First-principles data

compound  case  method  remark  ΔE_seg for the most stable segregation site, bulk Al substitutional reference (negative = attractive) [eV]
Si at the Σ11 (332)[1-10] symmetric tilt grain boundary of fcc Al  1 solute atom per 1.12 nm²  r2SCAN  this method missed its lab check  -0.32